formula	symmetry	system	method	remark	energy per atom relative to the bulk crystal at 0 K (excess atoms referenced to Al metal) [eV atom⁻¹]	surface energy per nominal area at 0 K (excess atoms referenced to Al metal) [J m⁻²]
ScAl	Pm-3m	free-standing 0.68 nm thick (111) film, 7 atomic layers, both faces Al-terminated	RPBE on rescaled r²SCAN geometries	not checked against measurements	0.485	1.35